Simulation summary

When Ca2Nb2O7 (phase not stated) is measured, the band gap is 4.3 eV (powder). Within HSE06@PBE, Ca2Nb2O7 (space group Fd-3m) is found to have a calculated widest gap near the Fermi level of 3.716 eV and a calculated gap between filled and empty levels of 3.716 eV.

ordered Ga₀.₅Al₀.₅N(112̄0) (space group P3m1) (4.7 Å slab) was studied in PBE+D4 (remark: doubtful: it includes the strain energy of another functional's geometry), where its surface energy equals 2.50 J/m2.

ordered Ga₃Al₆P₁.₅As₆.₅Si (space group P3) (two solute atoms far from each other) was studied in LDA, where its shortest distance between the two Si atoms equals 7.557 Å.

A neutral missing phosphorus atom in Cd₂IP (space group P3m1) (36 atoms per supercell) was studied in PBE, where its mean outward shift of the defect site's first shell of neighbours equals -0.402 Å and its largest shift of a host atom equals 2.757 Å.